Calculations on the gas-phase dissociative electron attachment e⁻ + Si2H5(NiPr2) → SiH3SiH2N(CH(CH3)2)CHCH3⁻ (rearranged) + CH3 (parent molecule: (diisopropylamino)disilane) with ωB97M-V//ωB97X-D3(BJ) (remark: not checked against measurements) yield a thermochemical threshold energy at 0 K of 2.09 eV.
With optB88-vdW//rev-vdW-DF2, we obtain for CH3CH(CH3)OH on Al-terminated gamma-TiAl(110) (remark: the same calculation in rev-vdW-DF2 missed its lab check) an adsorption energy (negative if bound) of -0.91 eV and a formation energy (against CH4(g), H2O(g) and H2(g)) of 1.21 eV.
With rev-vdW-DF2, we obtain for NH2NH/Ru(0001) with 1.9 acac nm⁻² preadsorbed (1.59 nm² cell, acac: acetylacetonate) (remark: this method missed its lab check on clean surfaces) a formation energy (against NH3(g) and H2(g)) of 0.22 eV.
Calculations on w-ZnO(10-10) (wurtzite) following HF adsorption on the clean surface to θ = 4.5 nm⁻² (surface unit cell of 1.34 nm²) with r2SCAN+rVV10 (remark: a rebuilt layer, which a real surface needn't reach) yield a mean Bader charge (added F bonded to 3 Zn) of -0.78 e and a mean F-Zn bond length (added F bonded to 3 Zn) of 2.045 Å.
Calculations on the gas-phase dissociation SiF2(OEt) → SiF(OEt) + F with CCSD(T)//ωB97X-D3(BJ) (remark: not checked against measurements) yield a bond dissociation energy at 0 K of 4.49 eV.
With hybrid DFT (HSE06), we obtain for Zn at a substitutional site (Zn_Si) in c-Si (charge -1, spin 1/2, about Cs symmetry, nucleus: Si with 4 Si at 2.35 to 2.36 Å, 5.98 Å from the atom with the most spin) (remark: the isotropic part lacks core polarization) a principal ²⁹Si hyperfine value (smallest in size) of -5.84 MHz, a principal ²⁹Si hyperfine value (middle in size) of -6.04 MHz and a principal ²⁹Si hyperfine value (largest in size) of -16.3 MHz.
Calculations on C on Al's site next to a vacancy of O in α-Al2O3 (space group R-3c) (charge +3, C1 symmetry, local vibrational mode: the highest of 3) with PBEsol at r2SCAN's lattice (remark: its lab check passed, but had no case like this) yield a harmonic wavenumber of 1475 cm-1.
With hybrid DFT (HSE06), we obtain for one added water molecule (whole or as two hydroxyls) in amorphous InGaZnO4 of low density (5.53 g/cm³) (at a site beside a void where it rests at charge 0 as two hydroxyls, with O bonded to In at 2.11 Å, In at 2.16 Å, and O bonded to Ga at 1.89 Å, Zn at 2.02 Å) (remark: a learned potential made the glass; not checked against measurements, and a related check on crystals missed; one site in one model) an energy as two hydroxyls less that as the whole molecule of -0.81 eV.